Calculated properties

With r2SCAN, we obtain for SnSi8C in Cm an elastic Debye temperature θD of 572.9 K.
Calculations on Ti2CPb in C2/m with r2SCAN yield an elastic Debye temperature θD of 351.6 K.
With LDA, we obtain for CsICl6 in R-3m an elastic Debye temperature θD of 167.7 K.
With PBEsol, we obtain for AgInS2O8 in C2/m an elastic Debye temperature θD of 300.8 K.